Simulation summary

When interstitial Si in rhombohedral Bi2Te3 (space group R-3m) is calculated with HSE06 (remark: a lower state may be missing; this method missed its lab check), the most positive thermodynamically stable charge state is 4 e and the lowest stable charge state is 0.00 e.